Simulation summary

- Na$_2$Ba$_2$UO$_2$S$_4$ [P$\bar{1}$, triclinic], neutral native Ba interstitial, 44-atom simulation cell: DFT-HSE06 calculated energy of the lowest unoccupied state relative to the highest occupied state 1.565 eV, total spin magnetic moment of the cell 2 μB, largest on-site spin moment 1.099 μB
- Ho$_2$SbO$_2$ (100) surface [I4/mmm, tetragonal], 3.8 Å thin film: DFT-PBEsol surface energy γ 0.9 J m-2
- ζ-V$_4$C$_3$: DFT-PBEsol volume per atom 10 Å³/atom
- Y$_2$CN$_2$O$_2$ [P6$_3$/mmc, hexagonal], neutral native O interstitial, relative to the pure elements, supercell of 42 atoms: DFT-HSE06 defect formation enthalpy ΔH$_f$ 0.8 eV
- Ba$_6$Ni$_5$O$_{15}$ [R32, rhombohedral], Pd on the Ni site (site 2 of 3), 1/5 substitution: B3LYP calculated largest spacing between adjacent energy levels near the Fermi level 2.631 eV, calculated energy of the lowest unoccupied state relative to the highest occupied state 2.631 eV, total spin magnetic moment of the cell 2 μB, largest on-site spin moment 1.652 μB
- SrCoAsO6 [P312], neutral Co interstitial, 27-atom cell: DFT-r2SCAN total spin magnetic moment of the cell 3 μB, largest on-site spin moment 0.765 μB
- Ni2As [Fm-3m], (111) surface, 15.6 Å film: DFT (LDA) density of states within about 0.2 eV of the Fermi energy 0.822 states/eV per atom
- InSn$_5$ [Cmmm, orthorhombic]: LDA (VWN) (remark: doubtful) density of states within about 0.2 eV of the Fermi energy 0.499 states/eV per atom
- Sc2Mn2O7 [Fd-3m], Y substituting for Sc, 1 in 8: r²SCAN+rVV10 ΔE$_{sub}$ -0.4 eV
- CsReF$_6$ (11$\bar{2}$0) surface [R$\bar{3}$, rhombohedral], 8.0 Å thin film: DFT-HSE06 calculated band-gap energy 2.1 eV
- Cs2HgClBr3 [Immm], (100) surface, 8.2 Å film: DFT-r2SCAN surface energy γ 0.2 J m-2
- Nb$_6$VPt [I4/mmm, tetragonal]: DFT-r2SCAN volume per atom 17 Å³/atom
- Ba2Sr6Au [Fm-3m]: HSE03 calculated band-gap energy 0.0 eV
- SrCoO$_6$At [P312, trigonal]: DFT-r2SCAN hole effective mass m$_h$* harmonically averaged over directions 3.415 m₀
- BaPdAg$_2$ [R$\bar{3}$m, rhombohedral]: DFT (LDA) density of states within about 0.2 eV of the Fermi energy 0.402 states/eV per atom, mean Fermi speed 6.404 10⁵ m/s
- Hf$_2$Co$_3$Ge (10$\bar{1}$0) surface [P6$_3$/mmc, hexagonal], 4.3 Å thin film: optPBE-vdW (remark: doubtful: it includes the strain energy of another functional's geometry) surface energy γ 2.4 J m-2
- TaSi$_2$C$_3$ (11$\bar{2}$0) surface [P3m1, trigonal], 8.5 Å thin film: DFT-PBEsol calculated band-gap energy 0.0 eV
- In$_2$Ge$_2$O$_7$ [Fd$\bar{3}$m, cubic], Pt on the In site, 1/8 substitution: HISS calculated largest spacing between adjacent energy levels near the Fermi level 3.433 eV, calculated energy of the lowest unoccupied state relative to the highest occupied state 3.433 eV, total spin magnetic moment of the cell 1 μB, largest on-site spin moment 0.617 μB; vs lab value: undoped In2Ge2O7 (C2/m): band gap 4.43 eV
- L21 ZrCo$_2$Al: DFT-r2SCAN density of states within about 0.2 eV of the Fermi energy 0.326 states/eV per atom, mean Fermi speed 4.345 10⁵ m/s, near-E$_F$ spin polarization 96.73 %, largest on-site spin moment 0.794 μB
- Sn$_4$Ge$_3$ [P1, triclinic], neutral interstitial Li atom, 28-atom simulation cell: DFT-HSE06 density of states within about 0.4 eV of the Fermi energy 0.114 states/eV per atom
- Zr$_2$B [C2/m, monoclinic]: rSCAN (remark: doubtful: it includes the strain energy of another functional's geometry) ΔE$_f$ -0.5 eV per atom
- Al4N2PAs [R3m], neutral As-on-Al antisite (site 4 of 4), 32-atom cell, from the pure elements: DFT-PBEsol defect formation enthalpy ΔH$_f$ 3.1 eV
- InGaWO$_6$ (100) surface [P$\bar{4}$2$_1$m, tetragonal], 7.0 Å thin film: mBEEF (remark: doubtful: it includes the strain energy of another functional's geometry) surface energy γ 0.8 J m-2
- CeTi$_2$O$_6$ [P$\bar{3}$1m, trigonal], neutral Ti vacancy, 27-atom simulation cell: DFT-r2SCAN total spin magnetic moment of the cell 4 μB, largest on-site spin moment 0.640 μB